{"compound": "diamond cubic Si", "space_group": "Fd-3m", "system": "Pt on Si's site next to interstitial O, charge -1, spin 1/2, about Cs symmetry, nucleus: Si with 1 Pt at 2.29 Å and 3 Si at 2.32 to 2.40 Å, 2.29 Å from the atom with the most spin", "method": "r2SCAN on HSE06 geometries", "remark": "sensitive to the k-mesh; rough, as it's sensitive to the k-mesh; the isotropic part lacks core polarization", "isotropic HFCC of ²⁹Si [MHz]": 21.3, "²⁹Si anisotropic hyperfine parameter b (with A∥ = a + 2b) [MHz]": -0.41}